Calculated properties

When an inhibitor layer of ethanol (bound by EtOH + OH* → C2H5O* + H2O) on wurtzite-structure (B4) CoO(0001) with 5.7 bridging OH per nm², standing in for the native oxide of cobalt (simulation cell cross-section 1.40 nm²) is calculated with optB88-vdW//r²SCAN+rVV10 (remark: r2SCAN+rVV10 missed its lab check on layers' densities and losses; this method nearly closes the oxide's gap), the saturation packing density, limited by available sites or by a loss of over 0.9 eV in energy gain relative to the first molecule is 5.7 molecules per nm².

When an inhibitor layer of benzenethiol (bound by PhSH → C6H5S* + ½ H2) on clean Ru(0001) surface (simulation cell cross-section 1.57 nm²) is calculated with r²SCAN+rVV10 (remark: this method missed its lab check on layers' densities and losses), the saturation packing density, limited by available sites or by a loss of over 2.0 eV in energy gain relative to the first molecule is 1.9 molecules per nm².

We ran optB88-vdW//r²SCAN+rVV10 on an inhibitor layer of 1,2-ethanedithiol (bound by ethanedithiol → C2H5S2* + ½ H2) on bare W(110) (1.48 nm² cell) (remark: r2SCAN+rVV10 missed its lab check on layers' densities and losses; a denser layer of further products may form) and found that its saturation packing density, limited by available sites or by a loss of over 2.0 eV in energy gain relative to the first molecule is 3.4 molecules per nm².

We ran rev-vdW-DF2//r²SCAN+rVV10 on an inhibitor layer of butanethiol (bound by BuSH → C4H9S* + ½ H2) on bare Cu(100) (1.01 nm² cell) (remark: r2SCAN+rVV10 missed its lab check on layers' densities and losses) and found that its saturation packing density, limited by available sites or by a loss of over 1.3 eV in energy gain relative to the first molecule is 5.9 molecules per nm².

We ran rev-vdW-DF2//r²SCAN+rVV10 on an inhibitor layer of CF3C2H4SH (bound by CF3C2H4SH + OH* → C3H4SF3* + H2O) on amorphous HfO2 film surface with an areal OH density of 6.7/nm² (simulation cell cross-section 1.19 nm²) (remark: r2SCAN+rVV10 missed its lab check on layers' densities and losses; one patch of a glass that a learned potential made) and found that its saturation packing density, limited by available sites or by a loss of over 0.5 eV in energy gain relative to the first molecule is 3.3 molecules per nm².

We ran RPBE//r²SCAN+rVV10 on an inhibitor layer of (dimethylamino)dimethyl(3,3,3-trifluoropropyl)silane (bound by SiMe2(C2H4CF3)(NMe2) → SiC7H15NF3* + ½ H2) on clean TiN(100) (simulation cell cross-section 1.78 nm²) (remark: r2SCAN+rVV10 missed its lab check on layers' densities and losses; this layer may not form) and found that its saturation packing density, limited by available sites or by a loss of over 0.5 eV in energy gain relative to the first molecule is 1.7 molecules per nm².

We ran optB88-vdW//r²SCAN+rVV10 on an inhibitor layer of 1-hexene (bound by BuCHCH2 → BuCHCH2*) on clean Mo(110) surface (simulation cell cross-section 1.54 nm²) (remark: r2SCAN+rVV10 missed its lab check on layers' densities and losses; another form of the layer is likelier) and found that its saturation packing density, limited by available sites or by a loss of over 0.7 eV in energy gain relative to the first molecule is 3.9 molecules per nm².

We ran ωB97M-V//r²SCAN+rVV10 on an inhibitor layer of aniline (bound by aniline + OH* → C6H6N* + H2O) on GaN(0001) with 75% of the surface Ga atoms bearing OH and 25% bearing H2O (simulation cell cross-section 1.05 nm²) (remark: r2SCAN+rVV10 missed its lab check on layers' densities and losses; sensitive to the site; some protons have moved; the slab has a lower form; this layer may not form) and found that its saturation packing density, limited by available sites or by a loss of over 0.5 eV in energy gain relative to the first molecule is 2.9 molecules per nm².

When an inhibitor layer of (dimethylamino)trimethylsilane (bound by SiMe3(NMe2) → SiC4H12N* + CH3*) on bare amorphous Al2O3 (1.11 nm² cell) is calculated with ωB97M-V//r²SCAN+rVV10 (remark: r2SCAN+rVV10 missed its lab check on layers' densities and losses; one more molecule would fit; one patch of a glass that a learned potential made), the saturation packing density, limited by available sites or by a loss of over 0.6 eV in energy gain relative to the first molecule is 0.9 molecules per nm².

When an inhibitor layer of bis(dimethylamino)dimethylsilane (bound by SiMe2(NMe2)2 + H* → SiC4H12N* + C2H7N) on model native oxide of Mo: a-MoO3, 4.1 OH nm⁻² (simulation cell cross-section 1.46 nm²) is calculated with rev-vdW-DF2//r²SCAN+rVV10 (remark: r2SCAN+rVV10 missed its lab check on layers' densities and losses; one patch of a glass that a learned potential made; this layer may not form), the saturation packing density, limited by available sites or by a loss of over 0.7 eV in energy gain relative to the first molecule is 2.0 molecules per nm².

When an inhibitor layer of trimethoxy(propyl)silane (bound by Si(nPr)(OMe)3 → SiC6H15O3* + ½ H2) on bare Co(0001) (1.47 nm² cell) is calculated with r²SCAN+rVV10 (remark: this method missed its lab check on layers' densities and losses; a molecule has in effect broken), the saturation packing density, limited by available sites or by a loss of over 0.5 eV in energy gain relative to the first molecule is 1.4 molecules per nm².

We ran r²SCAN+rVV10 on an inhibitor layer of aniline (bound by aniline → C6H6N* + ½ H2) on clean Ta(110) surface (simulation cell cross-section 1.23 nm²) (remark: this method missed its lab check on layers' densities and losses) and found that its saturation packing density, limited by available sites or by a loss of over 2.0 eV in energy gain relative to the first molecule is 2.4 molecules per nm².

When an inhibitor layer of ethanol (bound by EtOH → C2H5O* + ½ H2) on distorted bare cubic TaN(100) surface (simulation cell cross-section 1.54 nm²) is calculated with rev-vdW-DF2//r²SCAN+rVV10 (remark: r2SCAN+rVV10 missed its lab check on layers' densities and losses; its electronic state is in doubt), the saturation packing density, limited by available sites or by a loss of over 0.9 eV in energy gain relative to the first molecule is 7.8 molecules per nm².

When an inhibitor layer of (dimethylamino)trimethylsilane (bound by SiMe3(NMe2) → SiC5H14N* + ½ H2) on bare Ir(111) (1.59 nm² cell) is calculated with r²SCAN+rVV10 (remark: this method missed its lab check on layers' densities and losses), the saturation packing density, limited by available sites or by a loss of over 0.8 eV in energy gain relative to the first molecule is 1.9 molecules per nm².

When an inhibitor layer of (dimethylamino)trimethylsilane (bound by SiMe3(NMe2) → SiC5H14N* + ½ H2) on clean Rh(111) surface (simulation cell cross-section 0.99 nm²) is calculated with rev-vdW-DF2//r²SCAN+rVV10 (remark: r2SCAN+rVV10 missed its lab check on layers' densities and losses; its electronic state is in doubt), the saturation packing density, limited by available sites or by a loss of over 1.0 eV in energy gain relative to the first molecule is 2.0 molecules per nm².

We ran RPBE//r²SCAN+rVV10 on an inhibitor layer of (dimethylamino)trimethylsilane (bound by SiMe3(NMe2) → SiC5H14N* + ½ H2) on bare tetragonal W2N(001), of the β-Mo2N type (1.46 nm² cell) (remark: r2SCAN+rVV10 missed its lab check on layers' densities and losses; its electronic state is in doubt; the slab has a lower form) and found that its saturation packing density, limited by available sites or by a loss of over 1.3 eV in energy gain relative to the first molecule is 2.0 molecules per nm².

When an inhibitor layer of trimethoxy(propyl)silane (bound by Si(nPr)(OMe)3 + H* → SiC5H13O2* + CH4O) on amorphous WO3 with 4.1 OH per nm² (a model of tungsten's native oxide) (1.46 nm² cell) is calculated with rev-vdW-DF2//r²SCAN+rVV10 (remark: r2SCAN+rVV10 missed its lab check on layers' densities and losses; one patch of a glass that a learned potential made), the saturation packing density, limited by available sites or by a loss of over 0.5 eV in energy gain relative to the first molecule is 2.0 molecules per nm².

When an inhibitor layer of aniline (bound by aniline → C6H6N* + H*, opening a bond of the surface) on Si0.5Ge0.5(100) with OH on each dimer's Si and H on its Ge, on alternate sides of the row (simulation cell cross-section 1.22 nm²) is calculated with optB88-vdW//r²SCAN+rVV10 (remark: r2SCAN+rVV10 missed its lab check on layers' densities and losses; this layer may not form), the saturation packing density, limited by available sites or by a loss of over 0.6 eV in energy gain relative to the first molecule is 3.3 molecules per nm².